Simulation summary

Q: What does PBE give for wurtzite boron nitride (-2.25% (0001) biaxial strain)?
A: The strain energy per atom is 22.07 meV per atom and the average in-plane stress (σxx + σyy)/2 (tensile > 0) is -26.22 GPa.

Task: estimate the PET-OMAD-S (machine-learned potential) result for HfW2TiO8 (Cmm2, No. 35) (-1.5% (001) biaxial strain).
Answer: strain energy per atom 4.663 meV per atom and average in-plane stress (σxx + σyy)/2 (tensile > 0) -4.362 GPa